Calculated properties

Sb₂Te (0001) [P3̄m1]/ErSb (100) [Fm3̄m] interface | r2SCAN+rVV10 | W_sep: 0.50 J m-2 | minimum interfacial distance: 3.21 Å | contact potential difference Φ(Sb₂Te) − Φ(ErSb): 0.06 eV
F-43m AlAs(110) on I-42d CdSiAs2(110), fit 3 | r2SCAN+rVV10 with HSE06 band edges (remark: this method missed its lab check) | barrier height for holes going from AlAs to CdSiAs₂: -0.35 eV | barrier height for electrons going from CdSiAs₂ to AlAs: 0.18 eV
PrCd (110) [Pm3̄m]/Y₂O₃ (110) [Ia3̄] interface | r2SCAN+rVV10 (remark: this method failed a lab check: work of separation) | W_sep: 1.93 J m-2
Ni₃Sn₄ (001) [C2/m]/Ni₃P (100) [I4̄] interface | r2SCAN+rVV10 | W_sep: 2.75 J m-2 | minimum interfacial distance: 2.24 Å | contact potential difference Φ(Ni₃Sn₄) − Φ(Ni₃P): -0.32 eV
WO₃ (001) [P4/nmm]/TiO₂ (112) [I4₁/amd] heterostructure | r2SCAN+rVV10 with HSE06 band edges | barrier height for holes going from WO₃ to TiO₂: 0.03 eV | barrier height for electrons going from TiO₂ to WO₃: -1.89 eV
TaC (100) [Fm3̄m] on MoTe₂ (0001) [P6₃/mmc] | r2SCAN+rVV10 with HSE06 band edges (remark: this method failed a lab check: a barrier's change between two metals on one substrate) | electron injection barrier: 0.24 eV | hole injection barrier: 0.97 eV
interface between Fe (110) and Ta-ended ε-Fe2N-structured Ta₂N (101̄1) | r2SCAN+rVV10 | interlayer distance at the interface: 1.37 Å
C (111) [Fd3̄m]/TiC (100) [Fm3̄m] interface | r2SCAN+rVV10 (remark: an idealized interface; this method failed its lab check) | static (relaxed-ion) inverse interfacial capacitance: -3.5 m²/F | additional equivalent oxide thickness (EOT) including ionic relaxation: -1.2 Å
Fm-3m ZrC(100) on Aea2 Si2CN4(100) | r2SCAN+rVV10 | minimum interfacial distance: 1.90 Å | potential step due to the interface dipole: -1.49 eV
NiSb (0001) [P6₃/mmc] on LaNbO₄ (221̄) [C2/c] | r2SCAN+rVV10 with HSE06 band edges (remark: this method failed a lab check: a barrier's change between two metals on one substrate) | electron injection barrier: 1.14 eV | hole injection barrier: 4.12 eV
Cr3Si on Si(001), with segregated Au | r2SCAN | energy per unit interface area: 1.68 J m-2
BaTiO₃ (110) [P4mm]/AlGaAs₂ (100) [P4̄m2] [zincblende (110)] interface | r2SCAN+rVV10 | W_sep: 1.68 J m-2 | minimum interfacial distance: 1.80 Å | potential step due to the interface dipole: -1.74 eV
interface between Ag (111) and ZrO₂ (210) (polar orthorhombic hafnia type) | r2SCAN+rVV10 | interlayer distance at the interface: 2.12 Å
I-42d ZnSnAs2(110) on I-42d CdSnP2(110) | HSE06 (remark: not checked against measurements) | barrier height for holes going from ZnSnAs₂ to CdSnP₂: 0.42 eV | barrier height for electrons going from CdSnP₂ to ZnSnAs₂: -0.12 eV
CuZn (110)/1L-MoS₂ contact | r2SCAN+rVV10 | work of separation without relaxation: 0.660 J m-2 | equilibrium interlayer distance deq: 2.475 Å | contact work function: 4.767 eV | vacuum level (VL) shift due to the added sheet: -0.057 eV
ZrO₂ (100) [P4₂/nmc]/MgGeN₂ (010) [Pna2₁] heterostructure | r2SCAN+rVV10 with HSE06 band edges | barrier height for holes going from ZrO₂ to MgGeN₂: -1.92 eV | barrier height for electrons going from MgGeN₂ to ZrO₂: -0.40 eV
InGaSb₂ (100) [P4̄m2] [zincblende (110)]/CdTe (110) [F4̄3m] heterostructure | r2SCAN+rVV10 (remark: not checked against measurements) | barrier height for holes going from InGaSb₂ to CdTe: 0.70 eV | barrier height for electrons going from CdTe to InGaSb₂: -0.37 eV
amorphous B₀.₇Si₀.₃O₁.₆₅ gate dielectric on GaN | r2SCAN with hybrid band edges (remark: a learned potential made the glass) | VBO (hole barrier): 2.548 eV
Nb₂O₅ (001) [C2/c]/RuSi (110) [P2₁3] heterostructure | r2SCAN+rVV10 with HSE06 band edges | barrier height for holes going from Nb₂O₅ to RuSi: -3.34 eV | barrier height for electrons going from RuSi to Nb₂O₅: 0.07 eV
GeS (001) [Pnma]/Mg₃Nb₆O₁₁ (112̄0) [P3̄m1] interface | r2SCAN+rVV10 | W_sep: 1.50 J m-2 | minimum interfacial distance: 1.91 Å | potential step due to the interface dipole: 0.55 eV
Si₃Ge (110) [P4̄m2] [diamond structure (100)]/ZrO₂ (001) [P4₂/nmc] heterostructure | r2SCAN+rVV10 with HSE06 band edges | barrier height for holes going from Si₃Ge to ZrO₂: 4.44 eV | barrier height for electrons going from ZrO₂ to Si₃Ge: -0.43 eV; vs measured: the interface of Si0.75Ge0.25 with ZrO2: valence band offset 3.13 eV (in size, XPS), conduction band offset 1.76 eV (in size, XPS)
ZrNi₂Ga/CdSe (101̄0) contact | r2SCAN with HSE06 band edges (remark: this method failed its lab check) | electron injection barrier: -0.02 eV | hole injection barrier: 1.44 eV
CoPt (100) [P4/mmm]/SiC (110) [F4̄3m] interface | r2SCAN+rVV10 (remark: this method failed a lab check: work of separation) | W_sep: 3.44 J m-2
Ge₂As₂Te₅ (0001) [P3̄m1]/CaCrO₄ (100) [I4₁/amd] interface | r2SCAN+rVV10 | W_sep: 0.31 J m-2 | minimum interfacial distance: 3.04 Å | potential step due to the interface dipole: -0.44 eV
Ni₃B (010) [Pnma]/MgAl₂Se₄ (0001) [R3̄m] interface | r2SCAN+rVV10 (remark: this method failed a lab check: work of separation) | W_sep: 1.09 J m-2
V₂AlC (0001) [P6₃/mmc] on SiGe (110) [F4̄3m] | r2SCAN+rVV10 with HSE06 band edges (remark: this method failed a lab check: a barrier's change between two metals on one substrate) | electron injection barrier: 0.62 eV | hole injection barrier: 0.39 eV
Pm-3m NiAl(110) on P21/c HfO2(10-1) | r2SCAN+rVV10 | minimum interfacial distance: 1.81 Å | potential step due to the interface dipole: 1.14 eV
amorphous SiO₂–IrY interface | r2SCAN with HSE06 band edges (remark: a learned potential made the glass; doubtful) | hole injection barrier: 5.933 eV
amorphous P₀.₇Ti₀.₃O₂.₃₅ gate dielectric on 4H-SiC | r2SCAN with hybrid band edges (remark: a learned potential made the glass) | VBO (hole barrier): 1.405 eV
VPt/F-terminated diamond (001) contact | r2SCAN | energy per unit interface area: -1.73 J m-2
α-FeSi2 on Si(001), with segregated F | r2SCAN with HSE06 band edges (remark: this method failed its lab check) | electron injection barrier: 0.78 eV | hole injection barrier: 0.34 eV
BePd/6H-SiC (0001) contact | r2SCAN with HSE06 band edges (remark: this method failed its lab check) | electron injection barrier: 1.37 eV | hole injection barrier: 1.54 eV